Simulation summary

[DFT (PBEsol)] Fe₂Co₂Al₇ [C2/m, no. 12], Pt(Fe) defect, 1 of 6 replaced: density of states within about 0.4 eV of the Fermi level = 0.566 states/eV per atom, spin polarisation near the Fermi level = -11.49 %, net spin moment of the cell = 4.36 μB, largest spin moment on one atom = 1.093 μB
[DFT-LDA] UCuSb₂(101) [P4/nmm, no. 129], slab thickness = 7.8 Å: density of states within about 0.2 eV of the Fermi level = 2.651 states/eV per atom, spin polarisation near the Fermi level = 78.57 %, largest spin moment on one atom = 2.225 μB
[hybrid DFT (HSE06)] LaBrI₂(110) [P2₁/m, no. 11], slab thickness = 11.6 Å: calculated smallest direct gap = 3.738 eV
[DFT (PBEsol)] ZrRhAl₅ [P4/mmm, no. 123]: density of states within about 0.4 eV of the Fermi level = 0.328 states/eV per atom, shear modulus (Hill average) = 76.06 GPa, Young's modulus (Hill average) = 188.7 GPa, elastic constant C11 = 234.4 GPa, elastic constant C12 = 46.67 GPa, elastic constant C13 = 72.48 GPa
[DFT (PBEsol)] ScTiIr [P31m, no. 157]: density of states within about 0.4 eV of the Fermi level = 1.062 states/eV per atom
[DFT (PBEsol)] CaRhP [I41md]: lowest optical phonon at the zone centre (negative if imaginary) = 94.49 cm⁻¹
[DFT (PBEsol)] Sr3Rh2Cu [R-3c], neutral Cu interstitial, 24-atom cell, from the pure elements: formation energy = 0.37 eV
[vdW-DF2] IrPd₈(001) [I4/mmm, no. 139], slab thickness = 3.9 Å (remark: doubtful: it includes the strain energy of another functional's geometry): surface energy = 1.12 J/m2
[DFT (r2SCAN)] FeSO₄(100) [Pmn2₁, no. 31], slab thickness = 5.9 Å (remark: not the ground state): ionization potential = 5.44 eV
[SevenNet-0 (machine-learned potential)] Ti₂ZnN MAX phase, Hf(Ti) defect, 1 of 16 replaced: substitution energy = 0.21 eV
[r²SCAN+SOC] HfNb₂WC₄ [Cm, no. 8] (remark: doubtful: it includes the strain energy of another functional's geometry): formation energy = -0.61 eV/atom
[DFT (r2SCAN)] Hf₃Zr₂N₅ [I4/mmm, no. 139], O(N) defect (next to 1 Hf and 5 Zr), 1 of 25 replaced: density of states within about 0.4 eV of the Fermi level = 0.314 states/eV per atom